Ru on Mg's site in MgZnSe2 (P-4m2) (an ordered alloy) was studied in r2SCAN+rVV10 (remark: the spin is unsure), where its number of unpaired electrons per defect of charge +2 equals 0.0, its number of unpaired electrons per defect of charge +1 equals 1, its number of unpaired electrons per defect of charge 0 equals 4, its number of unpaired electrons per defect of charge -1 equals 3, its on-site magnetic moment of Ru in the +1 charge state, integrated over the PAW sphere equals 0.77 μB and its on-site magnetic moment of Ru in the 0 charge state, integrated over the PAW sphere equals 2.93 μB.